Calculated properties

r2SCAN run on ordered Hf0.5Zr0.5SnO4 [Pm, monoclinic] finished: Sn-site bond length averaged over the 5 nearest neighbours = 2.091 Å
MS-B86bl run on AlB4P5 [R3m, rhombohedral] finished: density of states N(E) averaged over approximately EF ± 0.2 eV = 0.059 states/eV per atom
PET-MAD-S 1.6 (machine-learned potential) run on chromium vanadium phosphide (CrV3P4) [Pm, monoclinic], -2% (001) biaxial strain finished: ΔE vs. the undeformed cell = 10.18 meV/atom, mean in-plane stress (negative in compression) = -6.609 GPa
r2SCAN run on intermetallic Pd5AuCd2 [I4/mmm, tetragonal] (remark: doubtful) finished: lattice parameter c = 7.411 Å
r2SCAN run on intermetallic Fe5Co2Ni [I4/mmm, tetragonal] finished: density of states N(E) averaged over approximately EF ± 0.4 eV = 0.588 states/eV per atom, spin polarisation in the vicinity of the Fermi level = -56.09 %, largest on-site spin moment = 2.931 μB
HSE06 run on BaAg2SiO3Se [Cmm2, orthorhombic], -2% (100) biaxial strain finished: conduction-band effective mass = 0.34 m₀
PBEsol run on B2 TiRu [Pm-3m, cubic] finished: density of states N(E) averaged over approximately EF ± 0.2 eV = 0.254 states/eV per atom, average vF = 7.313 10⁵ m/s
PBEsol run on Cs4Tl4Te4SeS [P-1], -1.5% biaxial strain in the (001) plane finished: ΔE vs. the undeformed cell = 1.262 meV/atom, mean in-plane stress (negative in compression) = -0.313 GPa
MACE-MPA-0 (machine-learned potential) run on ordered LaCuAl0.5In0.5Ga2 [Pmm2, orthorhombic] finished: lowest Γ-point phonon frequency excluding acoustic modes (imaginary reported as negative) = 62.61 cm^-1
HSE06 run on Sc2YAlN4 [Cm] finished: mean atomic volume = 11.7 A^3/atom
vdW-DF-cx run on C9H5N [P-1, triclinic] finished: calculated direct band gap = 2.946 eV
HSE06 run on HfAlNbN3 [P3m1] (remark: doubtful: it includes the strain energy of another functional's geometry) finished: formation energy = -1.29 eV per atom